Crystal & Space group & Method & Result \\
\hline
Fr2NaAs & P63/mmc & r2SCAN+rVV10 & ⟨V_Bader⟩(Fr) 51.6 Å3; ⟨V_Bader⟩(Na) 12.3 Å3; ⟨V_Bader⟩(As) 56.0 Å3 \\
Sc5Pd4In & P4/mmm & r2SCAN & ⟨V_Bader⟩(Sc) 11.3 Å3; ⟨V_Bader⟩(Pd) 25.3 Å3; ⟨V_Bader⟩(In) 30.0 Å3 \\
Ba₄HfRu₃O₁₂ & No. 166 & r2SCAN & ⟨V_Bader⟩(Ba) 22.2 Å3; ⟨V_Bader⟩(Hf) 9.7 Å3; ⟨V_Bader⟩(Ru) 10.3 Å3; ⟨V_Bader⟩(O) 12.5 Å3 \\
RbK₂Al₃F₁₂ & No. 166 & r2SCAN & ⟨V_Bader⟩(Rb) 21.9 Å3; ⟨V_Bader⟩(K) 22.6 Å3; ⟨V_Bader⟩(Al) 3.0 Å3; ⟨V_Bader⟩(F) 14.8 Å3 \\
CaZnInBr₅ & No. 15 & r2SCAN+rVV10 & ⟨V_Bader⟩(Ca) 13.8 Å3; ⟨V_Bader⟩(Zn) 13.8 Å3; ⟨V_Bader⟩(In) 32.7 Å3; ⟨V_Bader⟩(Br) 40.0 Å3 \\
RbP2Po & P21/m & r2SCAN+rVV10 & ⟨V_Bader⟩(Rb) 28.2 Å3; ⟨V_Bader⟩(P) 23.0 Å3; ⟨V_Bader⟩(Po) 50.1 Å3 \\
Sc₂Pd₉Au & No. 123 & r2SCAN & ⟨V_Bader⟩(Sc) 9.8 Å3; ⟨V_Bader⟩(Pd) 16.7 Å3; ⟨V_Bader⟩(Au) 17.6 Å3 \\
Sr₂GeS₄ & No. 62 & r2SCAN+rVV10 & ⟨V_Bader⟩(Sr) 19.8 Å3; ⟨V_Bader⟩(Ge) 12.1 Å3; ⟨V_Bader⟩(S) 30.5 Å3 \\
CoRhIrPt & P4mm & r2SCAN & ⟨V_Bader⟩(Co) 9.7 Å3; ⟨V_Bader⟩(Rh) 13.2 Å3; ⟨V_Bader⟩(Ir) 15.3 Å3; ⟨V_Bader⟩(Pt) 16.2 Å3 \\
Cs₂KNp₂O₇ & No. 2 & r2SCAN+U & ⟨V_Bader⟩(Cs) 33.9 Å3; ⟨V_Bader⟩(K) 18.3 Å3; ⟨V_Bader⟩(Np) 14.7 Å3; ⟨V_Bader⟩(O) 15.3 Å3 \\
RbBeGaBr₄ & No. 11 & r2SCAN+rVV10 & ⟨V_Bader⟩(Rb) 28.6 Å3; ⟨V_Bader⟩(Be) 2.1 Å3; ⟨V_Bader⟩(Ga) 23.9 Å3; ⟨V_Bader⟩(Br) 37.5 Å3 \\
Lu₆CoBr₁₀ & No. 2 & r2SCAN+rVV10 & ⟨V_Bader⟩(Lu) 15.5 Å3; ⟨V_Bader⟩(Co) 28.1 Å3; ⟨V_Bader⟩(Br) 36.1 Å3 \\